DFT results

r2SCAN+rVV10 run on clean Mo(100) surface after uptake of 2.5 Br atoms/nm², 0.79 nm² slab cell (remark: r2SCAN+rVV10's magnetism here may be an artefact) finished: initial-state mean Bader charge of the surface molybdenum atoms that go on to bond 1 added Br = -0.10 e, mean Bader charge of surface Mo bonded to 1 added Br, after modification = 0.04 e, starting mean length of the surviving Mo–Mo back bonds at surface Mo to which 1 added Br will be bonded = 2.713 angstrom, average length of the unbroken Mo–Mo back bonds after surface modification, for surface Mo atoms with 1 added Br attached = 2.817 angstrom